DFT results

vacuum-separated ZrO2 (110) slab containing 8 cation planes and constructed from the non-centrosymmetric orthorhombic structure (space group Pca2_1), polar axis c, at -3% biaxial strain, bare; r²SCAN+rVV10 (remark: not checked against measurements; it may have no barrier to the lower form; only metastable); polar displacement at the film centre normalised to bulk, projected on the bulk polarisation direction 67 %; magnitude of the lateral cation–anion polar displacement at the film's mid-thickness 0.223 angstrom; size of the out-of-plane polar shift between the cation and anion sublattices in the middle of the film 0.005 angstrom
vacuum-separated HfO2 (111) slab containing 8 cation planes and constructed from the non-centrosymmetric orthorhombic structure (space group Pca2_1), polar axis c, with 4 H2O taken up on each face per 45 Å² cell; r²SCAN+rVV10 (remark: not checked against measurements); polar displacement at the film centre normalised to bulk, projected on the bulk polarisation direction 74 %; magnitude of the lateral cation–anion polar displacement at the film's mid-thickness 0.217 angstrom; u_cation − u_anion at the slab center, projected on the normal pointing to the positive face 0.062 angstrom
vacuum-separated Hf0.5Zr0.5O2 (111) slab containing 4 cation planes and constructed from the non-centrosymmetric orthorhombic structure (space group Pca2_1), polar axis c, Hf and Zr in alternate planes, with 1 × (F⁻ added on the positive face and O replaced by F on the negative face) per 45 Å² cell; r²SCAN+rVV10 (remark: not checked against measurements); polar displacement at the film centre normalised to bulk, projected on the bulk polarisation direction 104 %; magnitude of the lateral cation–anion polar displacement at the film's mid-thickness 0.240 angstrom; u_cation − u_anion at the slab center, projected on the normal pointing to the positive face 0.183 angstrom